DFT results

LDA gives Hf2ZrTiWN5 [Imm2] (remark: doubtful: the cell and its end members may not have kept one structure) a formation energy referenced to the Imm2 phases of Hf₂ZrTi₂N₅ and Hf₂ZrW₂N₅ of 7.702 meV per atom.